Calculated properties

1. Mg3TiRh4 (R-3m): PBEsol (remark: without LO-TO splitting) maximum zone-center phonon frequency (no LO-TO splitting) 330 cm⁻¹
2. monoclinic PtCuZn3 (C2/c), (001) surface plane, 6.5 Å film: HSE06 (remark: doubtful: it includes the strain energy of another functional's geometry) γ_surf 1.04 J/m²
3. ThSi2-type YSi2 (I41/amd), Hf substituting for Y, 1 in 10: rev-vdW-DF2 density of states within about 0.4 eV of the Fermi energy 0.421 states/eV per atom
4. monoclinic K2NaIrBr6 (C2/m): PBEsol a 12.52 Å, lattice parameter b 7.233 Å, c-axis length 7.067 Å, density 4.010 g cm⁻³, average nearest-neighbor distance 2.699 Å, average distance from K to its 9 nearest neighbors 3.532 Å